Computed values

Al2O3 (amorphous, 7.2 surface OH per nm²), surface Al atom (bonded to 4 O, and to C of the adsorbate; 1.5 Å below the adsorbate-free surface's top heavy atom) beside intact adsorbed CH2, adsorption density 0.90 nm⁻² by HSE06 ΔSCF on r2SCAN+rVV10 geometries (remark: one small patch, and a learned potential made the glass; the surface is metastable, as it has a lower form; its calibration, in a metal, may not carry over; at best metastable, as a reacted form is lower; a bond of the surface opens) => Al 2p3/2 XPS binding energy referred to the vacuum level of the surface before adsorption and calibrated to a single measured peak 79.36 eV